Calculated properties

With DFT-HSE06, we obtain for NaAl22As13Te14 [F-43m] an enthalpy of formation of -0.58 eV per atom.
Calculations on ZrGe2N4 [P2_1/m] with DFT-r2SCAN yield an enthalpy of formation of -0.58 eV per atom.
Calculations on MnFe2Pd [Pmma] with DFT-r2SCAN yield an enthalpy of formation of -0.17 eV per atom.
Calculations on Y3O4 [Pnma] with DFT-r2SCAN yield an enthalpy of formation of -3.58 eV per atom.